{"formula": "one Ru atom on free-standing pristine monolayer 1H-MoS₂, at 2% biaxial tension", "case": "at its landing site", "xc": "r2SCAN+rVV10", "Ru Bader charge [e]": 0.43, "m_Hirshfeld(Ru) [μ_B]": 1.33, "net spin magnetization [μ_B]": 2, "shortest Ru–S interatomic distance [angstrom]": 2.26, "shortest Ru–Mo interatomic distance [angstrom]": 2.66}
{"formula": "β-Si₃N₄(0001) surface terminated with 6.0 NH₂ and 6.0 NH per nm²", "case": "band of the symmetric N-H stretch of weakly hydrogen-bonded NH2 bonded to Si (one mode per cell) at the reacting site after the step N-H* + SiMe3Cl → N-SiMe2Cl* + CH4, in-plane cell area of 1.5 nm²", "xc": "DFT (PBEsol)", "remark": "such values missed their lab check in r2SCAN+rVV10; the product may have lower forms", "harmonic normal-mode frequency [cm^-1]": 3356}
{"formula": "reaction Al(CH3CH(CH2)CH3)2(EtCp)* → Al(CH3CH(CH2)CH3)2* + (EtCp)* on Al-terminated RuAl(100)", "xc": "optB88-vdW//rev-vdW-DF2", "remark": "the same calculation in rev-vdW-DF2 missed its lab check; no saddle, and the path may rise further; the top lies below the separated reactants or products", "energy barrier of the proposed pathway from the adsorbed reactant [eV]": 0.05, "highest energy on the proposed pathway, relative to the vapour-phase reactant [eV]": -2.07}
{"formula": "the reaction MoOCl4(g) + 1/2 CH3CH(CH3)OH(g) → Mo(s) + 3/2 CO(g) + 4 HCl(g)", "xc": "RPBE//rev-vdW-DF2", "remark": "this method missed its lab check, putting depositions too far uphill", "ΔEel for the reaction [eV]": 3.46, "free energy change of the reaction at 200 °C, 1 bar of each gas [eV]": 0.32, "free energy change of the reaction at 300 °C, 1 bar of each gas [eV]": -0.24, "free energy change of the reaction at 400 °C, 1 bar of each gas [eV]": -0.80}
{"formula": "perovskite BaTiO3 with 7 Hf for Ti in 8 formula units", "case": "one quasi-random cell, stress-free, space group P4/m, pseudocubic axes a ≤ b ≤ c", "xc": "DFT-LDA", "remark": "not checked against measurements; its symmetry isn't settled", "cell length a [angstrom]": 4.102, "b [angstrom]": 4.102, "unit cell parameter c [angstrom]": 4.109, "volume per formula unit [Å³]": 69.13, "average M–X–M angle between connected octahedra [deg]": 176.4}
{"formula": "amorphous SiO2 with 4.1 OH per nm²", "case": "surface Si atom (bonded to 3 O, and to O of the adsorbate; 1.3 Å below the adsorbate-free surface's top heavy atom) beside reacted butanal (inserted into a surface Si-O bond), coverage 0.69 per nm²", "xc": "PBEsol ΔSCF on r2SCAN+rVV10 geometries", "remark": "its lab check passed, but had no case like this; one small patch, and a learned potential made the glass; the surface is metastable, as it has a lower form; other products may be lower", "Si 2p3/2 XPS peak position on a binding-energy scale zeroed at the adsorbate-free surface's vacuum level and calibrated with one measured line [eV]": 108.71, "Si 2p3/2 BE shift from the substrate signal [eV]": 0.12}
{"formula": "gas-phase DI channel e⁻ + AsOBr → 2e⁻ + AsBr⁺ + O", "xc": "CCSD(T)//ωB97X-D3(BJ)", "remark": "not checked against measurements", "thermodynamic threshold energy at 0 K [eV]": 13.90}
{"formula": "gas-phase dissociative electron attachment e⁻ + AuMe(CNMe) → Au(CNMe)⁻ (as loosely held pieces) + CH3", "case": "CNMe: methyl isocyanide", "xc": "ωB97M-V//ωB97X-D3(BJ)", "remark": "not checked against measurements", "thermodynamic threshold energy at 0 K [eV]": 1.91}
{"formula": "gas-phase protolysis Ni(CH2CHCH2)Cp + HCOOH → Ni(HCOO)Cp + CH3CHCH2", "xc": "PBE0-D3(BJ)//ωB97X-D3(BJ)", "remark": "the same calculation in ωB97M-V missed its lab check on transition metals' reaction enthalpies", "enthalpy of reaction at 298 K [kJ mol⁻¹]": -46.4}
{"formula": "gas-phase dissociation GeEt2⁻ → GeEt⁻ + C2H5", "xc": "ωB97M-V//ωB97X-D3(BJ)", "remark": "not checked against measurements", "energy of dissociation at 0 K [eV]": 2.34}
{"formula": "gas-phase reaction HfCl2 → HfCl + Cl", "xc": "PBE0-D3(BJ)", "reactant Hf-Cl distance to the leaving group [angstrom]": 2.312, "Σ(Wiberg-Mayer bond orders) to the leaving ligand": 1.02, "compliance-based force constant of the bond that breaks [N/m]": 233, "Bader charge of the leaving ligand in the reactant [e]": -0.69, "vertical electronic dissociation energy (unrelaxed fragments) [kJ mol⁻¹]": 527}
{"formula": "slab of Si(111) whose top-layer atoms are each capped with one H", "case": "etch step (*Si)3Si• + CH3Cl(g) → (*Si)3SiCl + CH3(g) (the dangling bond taking Cl from CH3Cl), simulation cell of 1.15 nm²", "xc": "HSE06-D3(BJ)//r2SCAN+rVV10 with a CCSD(T) cluster correction", "remark": "not checked against measurements", "pre-reaction adsorption energy (negative = favorable) [eV]": -0.22, "E(separated products) − E(separated reactants) [eV]": -0.59, "reaction energy before product desorption (relative to isolated reactants) [eV]": -0.63, "desorption energy of the gas-phase product [eV]": 0.04}
{"formula": "intermediate in the aqueous oxidation of the Si-H bond of Si(GeH3)2F-H (a cluster model of SiGe) by peracetic acid", "case": "3 further explicit waters, etchant at 1 mol/L, multistep oxidation; at this point: adduct", "xc": "B3LYP-D4/C-PCM", "interatomic distance r(Si-H) for the bond to the departing group [angstrom]": 1.487, "internuclear separation R(Si–O) of the new bond [angstrom]": 1.921, "angle of the new bond relative to the bond to the leaving group [deg]": 89}
{"formula": "low-k organosilicate glass (SiCOH) with a 2:3 CH3:Si ratio (Si₂₇C₁₈O₄₅H₅₄ supercell)", "case": "one Ar atom, lowest-energy site in one cell, centered 2.79 Å from the nearest atom of the pristine glass, shortest contact Ar–H 2.89 Å", "xc": "PBE0-D3(BJ) on r2SCAN+rVV10 geometries", "remark": "not checked against measurements; the glass is a bond-switching model", "incorporation energy relative to the isolated gas species (negative if bound) [eV]": -0.21}
{"formula": "GaAs (space group F-43m) doped with 6.9×10²⁰ cm⁻³ S occupying 3.12% of the As sublattice", "case": "periodic dopants in charge state q = 0, undoped lattice parameters from r2SCAN, w/o SOC", "xc": "HSE06 on r2SCAN geometries", "remark": "not checked against measurements", "conduction band energy at the L point with respect to the CBM in the pristine host [eV]": 0.411, "doping-induced shift of the L valley relative to the conduction band edge [eV]": 0.112}
{"formula": "pristine TiC(100)", "case": "reaction MoO2Cl2 → MoOCl2* + O*, A = 1.21 nm² per cell", "xc": "rev-vdW-DF2//r2SCAN+rVV10", "remark": "r2SCAN+rVV10 missed its lab check on barriers; a higher saddle may lie on the way", "activation energy from the adsorbed state [eV]": 1.70, "apparent activation energy relative to the separated reactants [eV]": -1.57}